orthorhombic Rb2SiSb2 (Ibam), (010) plane strained biaxially by +0.5% | SOGGA | strain energy per atom: 0.246 meV atom⁻¹ | average in-plane normal stress (+ tensile, − compressive): 0.228 GPa